Simulation summary

* Pt9MnSc2 (space group No. 123), neutral interstitial nitrogen atom, 24-atom cell, from the pure elements: DFT (PBEsol) formation enthalpy 2.23 eV
* Au2Ca2AsSb (space group No. 156), neutral missing calcium atom (site 1 of 2), 24-atom cell, from the pure elements: PET-MAD-S 1.6 (machine-learned potential) formation enthalpy 3.38 eV
* Ba2PdCu3Sb4 (space group P-4m2), neutral Cu vacancy (4-fold site), 30-atom cell, from the pure elements: r2SCAN meta-GGA formation enthalpy 0.16 eV
* CdCl2, neutral missing chlorine atom in a sheet, 36-atom cell, Cl-rich: DFT (PBEsol) formation enthalpy 3.41 eV
* RuRhPt2Al4 (space group P4mm), neutral Al vacancy (next to 6 Al, 4 Pt and 4 Ru), 32-atom cell, from the pure elements: HSE06 hybrid DFT (remark: doubtful: it includes the strain energy of another functional's geometry) formation enthalpy 3.59 eV
* Nb3TaN4 (space group No. 38), neutral tantalum-on-niobium antisite defect (site 2 of 3), 24-atom cell, from the pure elements: TM (remark: doubtful: it includes the strain energy of another functional's geometry) formation enthalpy 0.05 eV
* AlCuMg14 (space group No. 187), neutral aluminum-on-magnesium antisite defect (next to 1 Al, 1 Cu and 10 Mg), 48-atom cell, from the pure elements: HSE06 hybrid DFT (remark: doubtful: it includes the strain energy of another functional's geometry) formation enthalpy 0.11 eV
* AlTiLaGe2 (space group No. 119), neutral titanium-on-aluminum antisite defect, 25-atom cell, from the pure elements: r2SCAN+SOC (remark: doubtful: it includes the strain energy of another functional's geometry) formation enthalpy -0.49 eV
* SnCs2Br4I2 (space group No. 139), neutral missing tin atom, 36-atom cell, from the pure elements: HSE06 hybrid DFT (remark: doubtful: it includes the strain energy of another functional's geometry) formation enthalpy 3.93 eV
* MoTiGe4 (space group No. 12), neutral missing molybdenum atom, 36-atom cell, from the pure elements: optB86b-vdW (remark: doubtful: it includes the strain energy of another functional's geometry) formation enthalpy 2.66 eV
* HfN (space group No. 194), neutral nitrogen self-interstitial, 36-atom cell, N-rich: r2SCAN meta-GGA formation enthalpy 3.03 eV
* Ir4YGe6 (space group No. 121), neutral yttrium self-interstitial, 33-atom cell, from the pure elements: r2SCAN meta-GGA (remark: doubtful) formation enthalpy 0.97 eV